Calculated properties

[r2SCAN+rVV10 on rev-vdW-DF2 geometries] bare m-HfO2(-111) surface, ordered monolayer of the alcohol C4H10O (R-OH → RO* + H*, R = butyl, H* on a surface anion) (remark: not checked against measurements; a small difference, which magnifies errors; at one density or more, protons moved, so the layer isn't quite the equation's product): reaction energy per added molecule (on going from 2.29 to 4.58 per nm², negative if favourable) = -1.6 eV
[rev-vdW-DF2] pristine Cu(111), ordered monolayer of the carboxylic acid C12H25NO2 (R-COOH → RCOO* + ½ H2, R = 11-aminoundecyl) (remark: not checked against measurements; a small difference, which magnifies errors): reaction energy per added molecule (on going from 3.64 to 4.55 per nm², negative if favourable) = -1.8 eV, reaction energy per added molecule (on going from 4.55 to 5.21 per nm², negative if favourable) = -0.9 eV
[rev-vdW-DF2//r2SCAN+rVV10] pristine (100) surface of TiN, inhibitor layer of dichlorodimethylsilane (bound by SiMe2Cl2 → SiC2H6Cl* + Cl*), 1.78 nm² cell (remark: r2SCAN+rVV10 missed its lab check on layers' densities and losses; its electronic state is in doubt): reaction energy per added molecule (from 0 to 0.6 per nm²) = -1.39 eV, reaction energy per added molecule (from 0.6 to 1.1 per nm²) = -1.46 eV, reaction energy per added molecule (from 1.1 to 1.7 per nm²) = -1.39 eV, reaction energy per added molecule (from 1.7 to 2.2 per nm²) = -0.41 eV
[r2SCAN+rVV10 on rev-vdW-DF2 geometries] pristine W(110), ordered monolayer of the sulfonic acid C4H10O3S (R-SO3H → RSO3* + ½ H2, R = butyl) (remark: not checked against measurements; a small difference, which magnifies errors): reaction energy per added molecule (on going from 3.54 to 4.04 per nm², negative if favourable) = -3.4 eV, reaction energy per added molecule (on going from 4.04 to 4.72 per nm², negative if favourable) = -3.3 eV
[BEEF-vdW on rev-vdW-DF2 geometries] clean TiO2 anatase (101), ordered monolayer of the alcohol C12H26O (R-OH → RO* + H*, R = dodecyl, H* on a surface anion) (remark: not checked against measurements; a small difference, which magnifies errors; at one density or more, protons moved, so the layer isn't quite the equation's product): reaction energy per added molecule (on going from 2.58 to 3.45 per nm², negative if favourable) = -1.7 eV, reaction energy per added molecule (on going from 3.45 to 5.17 per nm², negative if favourable) = -1.0 eV
[r2SCAN+rVV10 on rev-vdW-DF2 geometries] α-Al2O3 (surface orientation (0001), no adsorbates), ordered monolayer of the phosphonic acid C12H27O3P (R-PO(OH)2 → RPO3H* + H*, R = dodecyl, H* on a surface anion) (remark: not checked against measurements; a small difference, which magnifies errors; at one density or more, protons moved, so the layer isn't quite the equation's product; at one density or more, includes a rearrangement of the surface): reaction energy per added molecule (on going from 2.56 to 3.41 per nm², negative if favourable) = -2.7 eV, reaction energy per added molecule (on going from 3.41 to 5.11 per nm², negative if favourable) = -4.4 eV
[optB88-vdW//r2SCAN+rVV10] amorphous SiO2 after drying, with exposed, strained Si and a free OH coverage of 1.4 per nm², inhibitor layer of butanethiol (bound by BuSH → C4H9S* + H*, opening a bond of the surface), 1.45 nm² cell (remark: r2SCAN+rVV10 missed its lab check on layers' densities and losses; one more molecule would fit; one patch of a glass that a learned potential made; sensitive to the site; the slab has a lower form): reaction energy per added molecule (from 0 to 0.7 per nm²) = -2.73 eV, reaction energy per added molecule (from 0.7 to 1.4 per nm²) = -1.22 eV
[BEEF-vdW on rev-vdW-DF2 geometries] pristine Mo(110), ordered monolayer of the sulfonic acid C18H38O3S (R-SO3H → RSO3* + ½ H2, R = octadecyl) (remark: not checked against measurements; a small difference, which magnifies errors): reaction energy per added molecule (on going from 3.58 to 4.09 per nm², negative if favourable) = -2.5 eV, reaction energy per added molecule (on going from 4.09 to 4.77 per nm², negative if favourable) = -3.6 eV
[BEEF-vdW on rev-vdW-DF2 geometries] bare m-ZrO2(-111) surface, ordered monolayer of the phosphonic acid C8H19O3P (R-PO(OH)2 → RPO3H* + H*, R = octyl, H* on a surface anion) (remark: not checked against measurements; a small difference, which magnifies errors; at one density or more, a proton has passed between the heads, so the equation gives their average form; at one density or more, protons moved, so the layer isn't quite the equation's product): reaction energy per added molecule (on going from 2.25 to 4.51 per nm², negative if favourable) = -1.5 eV
[BEEF-vdW on rev-vdW-DF2 geometries] pristine (111) face of Cu2O, ordered monolayer of the amine C4H11N (R-NH2 → RNH2*, R = butyl) (remark: not checked against measurements; a non-stoichiometric surface may be more stable; a small difference, which magnifies errors; at one density or more, not every molecule is bonded to the surface; at one density or more, includes a rearrangement of the surface): reaction energy per added molecule (on going from 3.23 to 4.84 per nm², negative if favourable) = -0.5 eV
[r2SCAN+rVV10 on rev-vdW-DF2 geometries] bare wurtzite ZnO(10-10), ordered monolayer of the thiol C18H38S (R-SH → RS* + H*, R = octadecyl, H* on a surface anion) (remark: not checked against measurements; a small difference, which magnifies errors): reaction energy per added molecule (on going from 2.98 to 3.98 per nm², negative if favourable) = -3.3 eV, reaction energy per added molecule (on going from 3.98 to 4.47 per nm², negative if favourable) = -2.4 eV
[optB88-vdW//r2SCAN+rVV10] model native oxide of W: a-WO3, 4.1 OH nm⁻², inhibitor layer of acetic acid (bound by AcOH + OH* → C2H3O2* + H2O), 1.46 nm² cell (remark: r2SCAN+rVV10 missed its lab check on layers' densities and losses; one patch of a glass that a learned potential made): reaction energy per added molecule (from 0 to 0.7 per nm²) = -0.26 eV, reaction energy per added molecule (from 0.7 to 1.4 per nm²) = 0.00 eV, reaction energy per added molecule (from 1.4 to 2 per nm²) = -0.08 eV, reaction energy per added molecule (from 2 to 2.7 per nm²) = 0.08 eV
[BEEF-vdW on rev-vdW-DF2 geometries] pristine Co(0001), ordered monolayer of the amine C6H7N (R-NH2 → RNH2*, R = phenyl) (remark: not checked against measurements; a small difference, which magnifies errors): reaction energy per added molecule (on going from 3.17 to 3.81 per nm², negative if favourable) = -0.2 eV, reaction energy per added molecule (on going from 3.81 to 4.76 per nm², negative if favourable) = 1.0 eV
[r2SCAN+rVV10] bare Ru(0001) surface, inhibitor layer of 1-hexene (bound by BuCHCH2 → C6H11* + ½ H2), 1.57 nm² cell (remark: this method missed its lab check on layers' densities and losses): reaction energy per added molecule (from 0 to 0.6 per nm²) = -1.88 eV, reaction energy per added molecule (from 0.6 to 1.3 per nm²) = -1.83 eV, reaction energy per added molecule (from 1.3 to 1.9 per nm²) = -1.82 eV, reaction energy per added molecule (from 1.9 to 2.5 per nm²) = -1.48 eV, reaction energy per added molecule (from 2.5 to 3.2 per nm²) = -0.77 eV, reaction energy per added molecule (from 3.2 to 3.8 per nm²) = -1.58 eV
[RPBE//r2SCAN+rVV10] clean (001) surface of C54-TiSi2, inhibitor layer of butanethiol (bound by BuSH → C4H9S* + H*), 1.57 nm² cell (remark: r2SCAN+rVV10 missed its lab check on layers' densities and losses; the slab has a lower form): reaction energy per added molecule (from 0 to 0.6 per nm²) = -0.91 eV, reaction energy per added molecule (from 0.6 to 1.3 per nm²) = -0.78 eV, reaction energy per added molecule (from 1.3 to 1.9 per nm²) = -0.70 eV, reaction energy per added molecule (from 1.9 to 2.6 per nm²) = -0.51 eV, reaction energy per added molecule (from 2.6 to 3.2 per nm²) = -0.69 eV, reaction energy per added molecule (from 3.2 to 3.8 per nm²) = -0.18 eV
[BEEF-vdW on rev-vdW-DF2 geometries] β-Si3N4(0001) with 6.0 OH and 6.0 NH per nm², ordered monolayer of the silanetriol C4H12O3Si (O-H* + R-Si(OH)3 → O-Si(OH)2R* + H2O, R = butyl) (remark: not checked against measurements; the silanes aren't cross-linked; a small difference, which magnifies errors): reaction energy per added molecule (on going from 2.00 to 4.00 per nm², negative if favourable) = -0.1 eV